Computed values

| crystal | system | functional | remark | bond-averaged Br-Si ICOHP for added Br atoms with Si coordination number 1 [eV] | average Br–Si ICOBI of added Br atoms coordinated to 1 Si |
|---|---|---|---|---|---|
| reconstructed clean β-Si3N4(0001) surface after replacement of 0.7 N atoms per nm² with 3 Br each | surface unit cell of 1.50 nm² | r²SCAN+rVV10 | a rebuilt layer, which a real surface needn't reach; from a provisional projection | -7.17 | 0.94 |
| (111) surface of CoSi2, terminated by a Si-Co-Si trilayer and initially bare, after adsorbing 12.8 Br per square nanometre | surface unit cell of 1.10 nm² | r²SCAN+rVV10 | a rebuilt layer, which a real surface needn't reach; from a provisional projection | -6.27 | 0.89 |